Q: What does r2SCAN+rVV10 give for monoclinic Mg7Hg7ZnTcSe8S8 (Pm)?
A: The D_calc is 5.44 g/cm3, the E_coh is 3.03 eV atom⁻¹ and the total DOS at the Fermi energy is 0.022 per eV per atom.

In experiments on BaWO4 (I41/a), the density is 6.4 g/cm³ (tetragonal).
Q: What does r2SCAN+rVV10 give for tetragonal BaWO4?
A: The D_calc is 6.45 g/cm3, the ΔE vs. competing phases is -67 meV/atom and the E_coh is 6.57 eV atom⁻¹.

Task: estimate the DFT-PBEsol result for orthorhombic Y3PtC (Cmcm).
Answer: D_calc 7.53 g/cm3, ΔE vs. competing phases 51 meV/atom and total DOS at the Fermi energy 1.09 per eV per atom

Measurements on Zr2AlC (P63/mmc) find a density of 5.3 g/cm³ (theoretical density from lattice parameters).
Task: estimate the DFT-PBEsol result for Zr2AlC MAX phase.
Answer: D_calc 5.41 g/cm3, ΔE vs. competing phases 22 meV/atom and total DOS at the Fermi energy 0.31 per eV per atom

Task: estimate the r2SCAN+rVV10 result for orthorhombic Sn5GeO12 (Pmmm).
Answer: D_calc 6.84 g/cm3, ΔE vs. competing phases 44 meV/atom and E_coh 4.99 eV atom⁻¹

Q: What does r2SCAN+rVV10 give for monoclinic Rb2NaLiSrCa3I12 (C2)?
A: The D_calc is 3.70 g/cm3 and the E_coh is 3.25 eV atom⁻¹.

Q: What does DFT-r2SCAN give for Al4B6O15 (R3)?
A: The D_calc is 2.80 g/cm3, the ΔE vs. competing phases is -6 meV/atom and the E_coh is 6.65 eV atom⁻¹.

Task: estimate the DFT-r2SCAN result for HfZrO4 (P-1).
Answer: D_calc 7.94 g/cm3, ΔE vs. competing phases 1 meV/atom and E_coh 7.68 eV atom⁻¹

Task: estimate the DFT-r2SCAN result for rhombohedral Ta2FeAl3 (R-3m).
Answer: D_calc 9.28 g/cm3, ΔE vs. competing phases -42 meV/atom, E_coh 5.58 eV atom⁻¹ and total DOS at the Fermi energy 0.45 per eV per atom

Task: estimate the DFT-r2SCAN result for trigonal CoNiAlSi2 (P3m1).
Answer: D_calc 5.44 g/cm3, ΔE vs. competing phases 51 meV/atom, E_coh 4.93 eV atom⁻¹ and total DOS at the Fermi energy 0.24 per eV per atom

Task: estimate the DFT-r2SCAN result for monoclinic Mo4FeCo3Si4 (Pm).
Answer: D_calc 8.29 g/cm3, ΔE vs. competing phases 18 meV/atom, E_coh 5.40 eV atom⁻¹ and total DOS at the Fermi energy 0.47 per eV per atom

Task: estimate the r2SCAN+rVV10 result for Pd4HgSb12 (Im-3).
Answer: D_calc 8.10 g/cm3, ΔE vs. competing phases 11 meV/atom, E_coh 3.28 eV atom⁻¹ and total DOS at the Fermi energy 0.50 per eV per atom

Q: What does r2SCAN+rVV10 give for orthorhombic Na3MgP2O6N (C2221)?
A: The D_calc is 2.85 g/cm3, the ΔE vs. competing phases is 33 meV/atom and the E_coh is 4.95 eV atom⁻¹.

Q: What does DFT-r2SCAN give for hexagonal Pb2Sc5Hf2N6 (P63/mmc)?
A: The D_calc is 8.10 g/cm3, the ΔE vs. competing phases is 101 meV/atom, the E_coh is 6.18 eV atom⁻¹ and the total DOS at the Fermi energy is 0.27 per eV per atom.

Task: estimate the r2SCAN+rVV10 result for Hf6Sn2C5 (R-3m).
Answer: D_calc 11.79 g/cm3, E_coh 7.51 eV atom⁻¹ and total DOS at the Fermi energy 0.211 per eV per atom

Task: estimate the DFT-r2SCAN result for Zr3O (P6322).
Answer: D_calc 6.70 g/cm3, ΔE vs. competing phases 7 meV/atom, E_coh 6.49 eV atom⁻¹ and total DOS at the Fermi energy 0.69 per eV per atom